First-principles data

β-Si3N4(0001) terminated with 6.0 NH2 and 6.0 NH groups per nm², reaction N-SiH(NMe2)2* + NH2 → N-SiH(NMe2)(NMeCH2)* + NH3 (hydrogen abstraction by a radical; following N-H* + SiH(NMe2)3 → N-SiH(NMe2)2* + HNMe2; the grafted Si is bonded to one NH of the surface), cell area 1.50 nm² by transition-state theory on HSE06-D3(BJ)//r2SCAN+rVV10 with a ωB97M-V cluster correction (remark: not checked against measurements; a lower path may exist) → common logarithm of the reaction rate in s⁻¹ per open site under 1 Torr of reactant gas at 100 °C 1.3, common logarithm of the reaction rate in s⁻¹ per open site under 1 Torr of reactant gas at 200 °C 1.7, common logarithm of the reaction rate in s⁻¹ per open site under 1 Torr of reactant gas at 300 °C 2.0, common logarithm of the reaction rate in s⁻¹ per open site under 1 Torr of reactant gas at 400 °C 2.3
α-quartz SiO2(0001) at a coverage of 9.7 F nm⁻², etch step (*O)SiF3 + H2O(g) → *OH + SiF3(OH)(g) (H2O breaking the last Si-O back bond; once the site has reacted with 1 HF), cell area 1.44 nm² by transition-state theory on HSE06-D3(BJ)//r2SCAN+rVV10 with a CCSD(T) cluster correction (remark: r2SCAN+rVV10 missed its lab check on barriers) → log10 of the elementary-step rate per free surface site in s⁻¹ from the gas at p = 1 Torr and T = 25 °C -16.2, log10 of the elementary-step rate per free surface site in s⁻¹ from the gas at p = 1 Torr and T = 250 °C -8.6, log10 of the elementary-step rate per free surface site in s⁻¹ from the gas at p = 1 Torr and T = 600 °C -4.5, common logarithm of the rate coefficient in s⁻¹ for crossing the barrier from the adsorbed state at 25 °C -10.1, common logarithm of the rate coefficient in s⁻¹ for crossing the barrier from the adsorbed state at 250 °C -1.1
Si(100)-(2×1), with one F on each dimer atom, etch step (*Si)2(*SiF)SiF + CF2(g) → (*Si)(*SiF)SiF-CF2-*Si (CF2 inserting into the Si-Si back bond), 1.18 nm² cell by transition-state theory on r2SCAN+rVV10 (remark: this method missed its lab check on barriers; a barrierless path may exist; a lower path may exist) → log10 of the elementary-step rate per free surface site in s⁻¹ from the gas at p = 1 Torr and T = 25 °C 1.7, log10 of the elementary-step rate per free surface site in s⁻¹ from the gas at p = 1 Torr and T = 250 °C 1.3, log10 of the elementary-step rate per free surface site in s⁻¹ from the gas at p = 1 Torr and T = 600 °C 1.2, common logarithm of the rate coefficient in s⁻¹ for crossing the barrier from the adsorbed state at 25 °C 7.6, common logarithm of the rate coefficient in s⁻¹ for crossing the barrier from the adsorbed state at 250 °C 9.0, common logarithm of the rate coefficient in s⁻¹ for crossing the barrier from the adsorbed state at 600 °C 9.8
Cl-terminated m-HfO2(-111) (9.2 Cl nm⁻²), ligand transfer Cl* + HBr → Br* + HCl, which hands Br to a top Hf atom (originally bonded to 4 O and 3 Cl), 1.31 nm² supercell by transition-state theory on rev-vdW-DF2//r2SCAN+rVV10 (remark: r2SCAN+rVV10 missed its lab check on barriers; a lower path may exist; includes the strain of a crowded layer) → log10 of the gas-surface reaction rate per open site in s⁻¹ at 1 Torr and 150 °C, gas phase as the initial state -12.6, log10 of the gas-surface reaction rate per open site in s⁻¹ at 1 Torr and 250 °C, gas phase as the initial state -9.7, log10 of the gas-surface reaction rate per open site in s⁻¹ at 1 Torr and 350 °C, gas phase as the initial state -7.8, log10 of the unimolecular rate constant in s⁻¹ at 150 °C, adsorbed state to transition state -5.1, log10 of the unimolecular rate constant in s⁻¹ at 250 °C, adsorbed state to transition state -2.0, log10 of the unimolecular rate constant in s⁻¹ at 350 °C, adsorbed state to transition state 0.2
(111) surface of germanium with one F atop every top-layer Ge atom, etch step (*Ge)3GeF + MeOH(g) → (*Ge)3Ge(OCH3) + HF(g) (MeOH replacing F), 1.25 nm² supercell by transition-state theory on rev-vdW-DF2//r2SCAN+rVV10 (remark: r2SCAN+rVV10 missed its lab check on barriers; the products lie above the transition state) → log10 of the gas-surface reaction rate per open site in s⁻¹ at 1 Torr and 25 °C, gas phase as the initial state 3.6, log10 of the gas-surface reaction rate per open site in s⁻¹ at 1 Torr and 250 °C, gas phase as the initial state 2.4, log10 of the gas-surface reaction rate per open site in s⁻¹ at 1 Torr and 600 °C, gas phase as the initial state 1.9, log10 of the unimolecular rate constant in s⁻¹ at 25 °C, adsorbed state to transition state 6.8, log10 of the unimolecular rate constant in s⁻¹ at 250 °C, adsorbed state to transition state 9.2, log10 of the unimolecular rate constant in s⁻¹ at 600 °C, adsorbed state to transition state 10.5
4H-SiC(000-1), with one H on each top C atom, etch step H(g) → H (on the site's own C), with the surface's Si-C (the named bond) parted, which frees CH4 (the first reaction of H• near the C-Si back bond of (*Si)CH3; once the site has reacted with 2 H2), 0.98 nm² cell by transition-state theory on rev-vdW-DF2//r2SCAN+rVV10 (remark: r2SCAN+rVV10 missed its lab check on barriers; another bond may react more easily; on the hexagonally stacked one of this polytype's two terraces; semilocal DFT tends to lower or remove radicals' barriers) → log10 of the elementary-step rate per free surface site in s⁻¹ from the gas at p = 1 Torr and T = 25 °C 3.9, log10 of the elementary-step rate per free surface site in s⁻¹ from the gas at p = 1 Torr and T = 250 °C 4.5, log10 of the elementary-step rate per free surface site in s⁻¹ from the gas at p = 1 Torr and T = 600 °C 4.9
AlN(000-1) covered with H, reaction GaCl(g) + H* → GaHCl* (insertion in a surface bond) at a surface N atom, 0.75 ML H (per top-layer atom), cell area 1.00 nm² by transition-state theory on HSE06-D3(BJ)//r2SCAN+rVV10 (remark: not checked against measurements) → common logarithm of the reaction rate in s⁻¹ per open site under 1 Torr of reactant gas at 1100 °C 1.9, common logarithm of the reaction rate in s⁻¹ per open site under 1 Torr of reactant gas at 1350 °C 2.1, common logarithm of the reaction rate in s⁻¹ per open site under 1 Torr of reactant gas at 1600 °C 2.3, common logarithm of the rate coefficient in s⁻¹ for reaction from the adsorbed state at T = 1100 °C 6.5, common logarithm of the rate coefficient in s⁻¹ for reaction from the adsorbed state at T = 1350 °C 7.5, common logarithm of the rate coefficient in s⁻¹ for reaction from the adsorbed state at T = 1600 °C 8.2
hydrogen-terminated GaN(000-1) surface, reaction InCH3(g) + H* → InH(CH3)* (insertion in a surface bond) at a surface N atom, 3/4 ML H, 1.05 nm² supercell by transition-state theory on r2SCAN+rVV10 (remark: not checked against measurements) → common logarithm of the barrier-crossing frequency per free site, in s⁻¹, from the gas at 1 Torr and 700 °C 1.2, common logarithm of the barrier-crossing frequency per free site, in s⁻¹, from the gas at 1 Torr and 900 °C 1.5, common logarithm of the barrier-crossing frequency per free site, in s⁻¹, from the gas at 1 Torr and 1100 °C 1.7, log10 of the rate coefficient in s⁻¹ for crossing the barrier out of the adsorbed state at 700 °C 5.9, log10 of the rate coefficient in s⁻¹ for crossing the barrier out of the adsorbed state at 900 °C 7.2, log10 of the rate coefficient in s⁻¹ for crossing the barrier out of the adsorbed state at 1100 °C 8.1
F-covered Si0.5Ge0.5(100) surface (2×1, 1 F on each dimer atom), etch step F2(g) → F (on a further Si) + F (on the site's own Si), with the surface's Ge-Si and Si-Ge parted (the first reaction of F2 near the Si-Si back bond of (*Ge)(*Si)SiF2; once the site has reacted with 1 F2), at a site with one Si that starts bonded to F at 1.59, F at 1.59, Si at 2.34 and Ge at 2.38 Å, 1.22 nm² cell by transition-state theory on r2SCAN+rVV10 (remark: this method missed its lab check on barriers; another bond may react more easily; one random arrangement of the alloy; the saddle may be that of another motion) → log10 of the elementary-step rate per free surface site in s⁻¹ from the gas at p = 1 Torr and T = 250 °C 4.5, log10 of the elementary-step rate per free surface site in s⁻¹ from the gas at p = 1 Torr and T = 600 °C 4.3
bare (111)B face of GaAs reconstructed with 2×2 periodicity, reaction Si2H6(g) → SiH3* + SiH3* (dissociative adsorption) at two atoms of one trimer (bare As and bare As), 1.66 nm² supercell by transition-state theory on RPBE//r2SCAN+rVV10 (remark: r2SCAN+rVV10 missed its lab check on barriers) → common logarithm of the barrier-crossing frequency per free site, in s⁻¹, from the gas at 1 Torr and 400 °C -12.6, common logarithm of the barrier-crossing frequency per free site, in s⁻¹, from the gas at 1 Torr and 550 °C -9.8, common logarithm of the barrier-crossing frequency per free site, in s⁻¹, from the gas at 1 Torr and 700 °C -7.8
amorphous Ta2O5 with 4.7 OH per nm², reaction O-Ta(NMe2)4* + H2O → O-Ta(NMe2)3(OH)* + HNMe2 (co-reactant's ligand exchange; following O-H* + Ta(NMe2)5 → O-Ta(NMe2)4* + HNMe2; the grafted Ta is bonded to one O and one OH of the surface), 1.27 nm² cell by transition-state theory on RPBE//r2SCAN+rVV10 (remark: r2SCAN+rVV10 missed its lab check on barriers; a barrierless path may exist; one patch of a glass that a learned potential made) → common logarithm of the barrier-crossing frequency per free site, in s⁻¹, from the gas at 1 Torr and 100 °C -5.9, common logarithm of the barrier-crossing frequency per free site, in s⁻¹, from the gas at 1 Torr and 200 °C -4.3, common logarithm of the barrier-crossing frequency per free site, in s⁻¹, from the gas at 1 Torr and 300 °C -3.3, common logarithm of the barrier-crossing frequency per free site, in s⁻¹, from the gas at 1 Torr and 400 °C -2.5